Computed values

Formula  Space group  Method  Mean electron mass [m_e]
Ca3NSb  P63/mmc  DFT (r2SCAN)  0.45